Within PBE, a (110) slab of zinc-blende FeN (9.0-Å-thick slab) is found to have a surface energy per unit area of 1.42 J/m^2.